| crystal | case | theory | remark | Cu 2p3/2 binding energy (referenced to the Fermi level, calibrated to one measured line) [eV] | ΔE$_{B}$(Cu 2p3/2) relative to the substrate line [eV] | Cu 2p3/2 initial-state shift vs. the substrate line [eV] | Cu 2p3/2 XPS shift due to final-state effects, measured from the substrate's own peak [eV] |
|---|---|---|---|---|---|---|---|
| bare Cu(111) slab | surface Cu atom (bonded to 9 Cu, and to C of the adsorbate; level with the adsorbate-free surface's top heavy atom; one of 5 alike) beside the adsorbed product of the step CCTBA → CO* + C11H10Co2O5* (CCTBA dissociates at its Co-C bond), coverage 1.14 × 10¹⁴ cm⁻² | r2SCAN ΔSCF on r2SCAN+rVV10 geometries | its lab check passed, but had no case like this; the product may have lower forms | 933.06 | 0.26 | 0.29 | -0.03 |